Compound, Case, Functional, Remark, Result
"H-covered Si(001)-(2×1) with unrebonded SB step edges, apart from the reacting sites", "reaction CH3* + H* → CH4(g) (recombinative desorption) at two neighbouring atoms of a step's edge (Si-CH3 and Ge-H), 4.73 nm² supercell", transition-state theory on HSE06-D3(BJ)//r2SCAN+rVV10 with a CCSD(T) cluster correction, "r2SCAN+rVV10 missed its lab check on barriers; a spin crossing wasn't calculated; a state with two lone dangling bonds may have a lower, spin-polarized form", log10 k (k in s⁻¹) at 400 °C -8.9; log10 k (k in s⁻¹) at 600 °C -3.9; log10 k (k in s⁻¹) at 800 °C -0.7; log10 k (k in s⁻¹) at 1000 °C 1.5
H-terminated Si(001)-(2×1) under +1.5% in-plane strain, "reaction Ge2H6(g) + H* → GeH3* + GeH4(g) (exchange with a surface group; the molecule's Ge atom gives one of its own H atoms to the leaving group, and takes the surface's) at a surface Si atom, 2.44 nm² supercell", transition-state theory on ωB97M-V//r2SCAN+rVV10, not checked against measurements, log10 of the rate constant in s⁻¹ from the adsorbed state at 800 °C 5.5; log10 of the rate constant in s⁻¹ from the adsorbed state at 1000 °C 6.8
α-cristobalite SiO2(101) with 4.9 Q3 silanols (single Si-OH) per nm², "reaction O-Sn(NMe2)3* + H2O + H2O → O-Sn(NMe2)2(OH)* + HNMe2 + H2O (co-reactant's ligand exchange; following O-H* + Sn(NMe2)4 → O-Sn(NMe2)3* + HNMe2; the grafted Sn is bonded to one O of the surface), 1.63 nm² supercell", transition-state theory on RPBE//r2SCAN+rVV10, r2SCAN+rVV10 missed its lab check on barriers; the products lie above the transition state, log10 of the rate constant in s⁻¹ from the adsorbed state at 100 °C 4.7; log10 of the rate constant in s⁻¹ from the adsorbed state at 200 °C 6.1; log10 of the rate constant in s⁻¹ from the adsorbed state at 300 °C 7.1; log10 of the rate constant in s⁻¹ from the adsorbed state at 400 °C 7.7